1. MoSi4TiZr2 [Pm]: DFT (PBEsol) E_form -0.75 eV/atom
2. ordered La4YSbSe0.5S1.5 [C2/m]: SG4 (remark: doubtful: it includes the strain energy of another functional's geometry) E_form -1.13 eV/atom